Simulation summary

We ran r²SCAN+rVV10 on Cu2Nb2Se3S [P21/c] and found that its ΔHf is -0.79 eV atom⁻¹.